Computed values

compound	case	method	remark	result
Ru(acac)2(CO)2 adsorbed on Ru(0001) precovered with 12.6 Si per nm²	1.59 nm² cell, acac: acetylacetonate	rev-vdW-DF2	this method missed its lab check on clean surfaces; the surface itself rearranges; an adsorbed state may be short-lived; the layer has a lower arrangement that the search missed; the search may have missed a lower arrangement of the layer	adsorption energy (negative if bound) -0.73 eV
Si₂Cl₆ adsorbed on the fluorinated α-Al₂O₃(0001) surface with a bridging F density of 15.3 nm⁻²	coverage 0.73 × 10¹⁴ cm⁻², molecular state	HSE06-D3//r²SCAN+rVV10	not checked against measurements	adsorption energy (negative if bound) -0.60 eV
Si(100)-(2×1) with one Cl on each dimer atom, with adsorbed AlMe2Cl	coverage 0.85 × 10¹⁴ cm⁻², molecular state	ωB97M-V//r²SCAN+rVV10	not checked against measurements; counts from the monomer, though the vapour can be largely dimers; at best metastable, as a reacted form is lower in r2SCAN+rVV10	adsorption energy (negative if bound) -0.44 eV
EtOH adsorbed on Ge(100)-(2×1), with one OH and one H on each dimer, and every OH on the same side of the row	coverage 0.78 × 10¹⁴ cm⁻², molecular state	rev-vdW-DF2//r²SCAN+rVV10	not checked against measurements	adsorption energy (negative if bound) -0.78 eV
adsorbed SiH₃(NiPr₂) on hydroxylated anatase-TiO₂(001), 4.7 terminal OH/nm²	coverage 0.78 × 10¹⁴ cm⁻², molecular state	HSE06-D3//r²SCAN+rVV10	not checked against measurements; the real surface's reconstruction is left out	adsorption energy (negative if bound) -0.94 eV
SiF4 adsorbed on α-cristobalite SiO2(101) with 4.9 Si-CH3 per nm²	coverage 0.61 per nm², intact	RPBE-D3//r²SCAN+rVV10	not checked against measurements	adsorption energy (negative if bound) -0.22 eV
Al(CH3CH(CH3)O)(N(CH3)2)2 adsorbed on Al-terminated Al3Ti(110)	-	r²SCAN+rVV10//rev-vdW-DF2	the same calculation in rev-vdW-DF2 missed its lab check	adsorption energy (negative if bound) -3.23 eV; formation energy (against Al(s), CH4(g), H2O(g), NH3(g) and H2(g)) 2.20 eV
ScCp3 adsorbed on bare Cu(111)	coverage 1.14 × 10¹⁴ cm⁻², molecular state	vdW-DF2	the same calculation in r2SCAN+rVV10 missed its lab check; partly dissociated, with a bond stretched by over 18%	adsorption energy (negative if bound) -0.72 eV
BF₃ adsorbed on OH-terminated 4H-SiC(0001), with one OH on each top Si atom	coverage 1.02 × 10¹⁴ cm⁻², molecular state	HSE06-D3//r²SCAN+rVV10	not checked against measurements; an idealized termination	adsorption energy (negative if bound) -0.44 eV
Hf(NMe2)4 adsorbed on bare amorphous InGaZnO4	coverage 0.86 per nm², intact	ωB97M-V//r²SCAN+rVV10	not checked against measurements; partly dissociated, with a bond stretched by over 18%; one small patch, and a learned potential made the glass	adsorption energy (negative if bound) -4.64 eV
adsorbed CH₃Cl on the Al-terminated γ-TiAl(110) surface	-	optB88-vdW//rev-vdW-DF2	the same calculation in rev-vdW-DF2 missed its lab check	adsorption energy (negative if bound) -0.37 eV; formation energy (against CH4(g), HCl(g) and H2(g)) 0.46 eV
Ni(iPr-amd)2 adsorbed on Ni-terminated δ-Ni2Si(100) (axes b < a < c)	iPr-amd: N,N'-diisopropylacetamidinate	RPBE//rev-vdW-DF2	the same calculation in rev-vdW-DF2 missed its lab check	adsorption energy (negative if bound) 0.15 eV; formation energy (against Ni(s), CH4(g), NH3(g) and H2(g)) 18.68 eV
substrate-free MoS₂ monolayer with sulfur vacancies on 1/16 of its top-face S sites and adsorbed XeF₂	coverage 0.72 × 10¹⁴ cm⁻², molecular state	r²SCAN+rVV10	not checked against measurements; at best metastable, as a reacted form is lower in r2SCAN+rVV10	adsorption energy (negative if bound) -0.33 eV
H₂O(ads) on RhAl(110) with Al/Rh termination	-	RPBE//rev-vdW-DF2	the same calculation in rev-vdW-DF2 missed its lab check	adsorption energy (negative if bound) -0.17 eV
SiCl₃I adsorbed on the Si-terminated TiSi(210) surface (b < c < a)	-	optB88-vdW//rev-vdW-DF2	the same calculation in rev-vdW-DF2 missed its lab check	adsorption energy (negative if bound) -0.93 eV; formation energy (against HCl(g), SiH4(g), HI(g) and H2(g)) -4.03 eV
chd adsorbed on Mo(110) precovered with 10.7 H per nm²	1.12 nm² cell, chd: 1,3-cyclohexadiene	optB88-vdW//rev-vdW-DF2	the same calculation in rev-vdW-DF2 missed its lab check on clean surfaces	adsorption energy (negative if bound) -2.12 eV; change in adsorption energy from the clean surface (positive if weaker) 0.33 eV
imidazole adsorbed on β-Si3N4(0001) with 6.0 F and 6.0 NH per nm²	coverage 0.67 × 10¹⁴ cm⁻², molecular state	HSE06-D3//r²SCAN+rVV10	not checked against measurements	adsorption energy (negative if bound) -0.58 eV
CH3 adsorbed on Si-terminated hexagonal MoSi2(10-11)	-	RPBE//rev-vdW-DF2	the same calculation in rev-vdW-DF2 missed its lab check	adsorption energy (negative if bound) -2.06 eV; formation energy (against CH4(g) and H2(g)) 0.32 eV
HfBr₄ adsorbed on the hydroxylated monoclinic HfO₂ (1̄11) surface (2.3 terminal OH/nm² and 2.3 bridging OH/nm²)	coverage 0.76 × 10¹⁴ cm⁻², molecular state	rev-vdW-DF2//r²SCAN+rVV10	not checked against measurements; at best metastable, as a reacted form is lower in r2SCAN+rVV10; a bond of the surface opens	adsorption energy (negative if bound) -2.43 eV
trimethyl(pyrrolidino)silane adsorbed on bare α-MoO3(010)	coverage 0.77 × 10¹⁴ cm⁻², molecular state	HSE06-D3//r²SCAN+rVV10	not checked against measurements; the program warned about an electronic state; the gap nearly closes, so it's sensitive to the cell and method; at best metastable, as a reacted form is lower in r2SCAN+rVV10	adsorption energy (negative if bound) -0.62 eV
CH₃CH(CH₃)OH adsorbed on Rh(111) with a precoverage of 3.0 PF₃ nm⁻²	A = 1.01 nm²	r²SCAN+rVV10//rev-vdW-DF2	the same calculation in rev-vdW-DF2 missed its lab check on clean surfaces; the slab's lower magnetic state isn't used	adsorption energy (negative if bound) -1.19 eV; change in adsorption energy from the clean surface (positive if weaker) -0.16 eV
MeOH adsorbed on hydroxylated β-Ga2O3(010), with 5.8 terminal OH and 5.8 bridging OH per nm²	coverage 0.73 × 10¹⁴ cm⁻², molecular state	ωB97M-V//r²SCAN+rVV10	not checked against measurements	adsorption energy (negative if bound) -1.06 eV
AlMe3 adsorbed on Co(0001), with a full layer of H in fcc hollows	coverage 1.19 × 10¹⁴ cm⁻², molecular state	vdW-DF2	not checked against measurements; counts from the monomer, though the vapour can be largely dimers	adsorption energy (negative if bound) -0.47 eV
CH₄ adsorbed on Ir(111) with a precoverage of 5.8 CH₃C nm⁻²	A = 1.03 nm²	RPBE//rev-vdW-DF2	the same calculation in rev-vdW-DF2 missed its lab check on clean surfaces	adsorption energy (negative if bound) 0.13 eV; change in adsorption energy from the clean surface (positive if weaker) 0.04 eV
RuCp2 adsorbed on a free monolayer of h-BN	coverage 0.74 per nm², intact	HSE06-D3//r²SCAN+rVV10	not checked against measurements	adsorption energy (negative if bound) -0.51 eV
AlCl3 adsorbed on bare GaN(10-10)	coverage 1.01 per nm², intact	HSE06-D3//r²SCAN+rVV10	not checked against measurements; counts from the monomer, though the vapour can be largely dimers; at best metastable, as a reacted form is lower in r2SCAN+rVV10	adsorption energy (negative if bound) -3.75 eV
atomic N adsorbed on TiN(111), with a full layer of NH in the places of the next N	coverage of 1.08 nm⁻²	r²SCAN+rVV10	not checked against measurements; an idealized termination; a bond of the surface opens	adsorption energy (negative if bound) -3.37 eV; adsorption energy (against half a free N2 molecule) 1.42 eV
SiMe3Cl adsorbed on hydroxylated bixbyite In2O3(111), with 3.4 bridging OH per nm²	coverage 0.56 × 10¹⁴ cm⁻², molecular state	HSE06-D3//r²SCAN+rVV10	not checked against measurements; at best metastable, as a reacted form is lower in r2SCAN+rVV10	adsorption energy (negative if bound) -0.76 eV
CH₃CH(CH₃)CH₃(ads) on Al₃Sc(111) with Al/Sc termination	-	optB88-vdW//rev-vdW-DF2	the same calculation in rev-vdW-DF2 missed its lab check	adsorption energy (negative if bound) -0.52 eV; formation energy (against CH4(g) and H2(g)) 1.38 eV